Computed values

| crystal | symmetry | case | theory | result |
|---|---|---|---|---|
| ZrNb2Si | Cmcm | - | r²SCAN | resistivity times mean free path along worst axis 22.3 ×10⁻¹⁶ Ω m² |
| monoclinic Sn₄Au₃ | #12 | - | r²SCAN | width of hyperbolic range 0.00 eV; mean interband ε2 from 800 to 2500 nm 58 |
| tetragonal Zn₂TcZr₃ | #123 | - | r²SCAN | resistivity times mean free path along worst axis 36.1 ×10⁻¹⁶ Ω m² |
| C10H7Br5O2 | Cc | - | r²SCAN+rVV10 | nearest neighbours (C–H) 1.09 Å; nearest neighbours (C–O) 1.21 Å; nearest neighbours (C–C) 1.40 Å; nearest neighbours (C–Br) 1.88 Å |
| Ag2Au3Zn4 | C2/m | - | r²SCAN | interband ε2 (0.5 eV) 79; interband ε2 (0.75 eV) 44; interband ε2 (1 eV) 21; interband ε2 (1.25 eV) 9.7; interband ε2 (1.5 eV) 5.2; interband ε2 (2 eV) 3.5 |
| rhombohedral CaSiCl | #166 | - | r²SCAN+rVV10 | formation energy -1.57 eV/atom |
| rhombohedral Pa₃MgRb₃S₈ | #166 | - | r²SCAN+rVV10 | magnetisation 0.11 T; spin polarisation at Fermi level 100 % |
| monoclinic Au₂NaCs₃P₂ | #6 | - | r²SCAN+rVV10 | energy above hull 54 meV/atom; cohesive energy 2.80 eV/atom; density 5.71 g/cm³; formation energy with spin-orbit coupling -0.523 eV/atom |
| monoclinic Sn₃Co₃Li₄Sb₂O₁₆ | #8 | 121Sb Mössbauer spectrum | r²SCAN | mean isomer shift against InSb 7.10 mm/s |
| tetragonal PdNi₆Co | #123 | - | r²SCAN | states at the Fermi level 0.95 per eV per atom |
| cubic In₄Ir₄Ba₃ | #217 | - | r²SCAN | states at Fermi level with spin-orbit coupling 0.74 per eV per atom |
| triclinic VYbO₃ | #2 | - | r²SCAN+U | interband ε2 (0.5 eV) 7.3; interband ε2 (0.75 eV) 6.7; interband ε2 (1 eV) 4.5; interband ε2 (1.25 eV) 4.1; interband ε2 (1.5 eV) 3.4; interband ε2 (2 eV) 1.2 |
| La2Mg15Zn2 | R-3m | - | r²SCAN | plasma frequency 3.00 eV; rms Fermi velocity 4.51 ×10⁵ m/s; resistivity times mean free path 26.8 ×10⁻¹⁶ Ω m²; lowest plasma frequency 2.92 eV; highest plasma frequency 3.16 eV; resistivity times mean free path along best axis 23.9 ×10⁻¹⁶ Ω m² |
| orthorhombic TiBeCs₂Te₄ | #70 | - | r²SCAN+rVV10 | energy above hull 0.0 meV/atom; cohesive energy 3.53 eV/atom; density 4.49 g/cm³; formation energy with spin-orbit coupling -0.978 eV/atom |
| monoclinic ScCoRbCl₆ | #5 | - | r²SCAN+U+rVV10 shifted to the HSE06 gap | refractive index at 589 nm (along c) 1.72; refractive index at 589 nm (nearly perpendicular to the bc plane) 1.75; refractive index at 589 nm (at 3° from b) 1.75 |
| monoclinic RhYbLa₂O₆ | #14 | - | r²SCAN | sizes of spin moments (with spin-orbit coupling, Yb) 0.79 μB; net spin moment (with spin-orbit coupling) 0.91 μB per formula unit |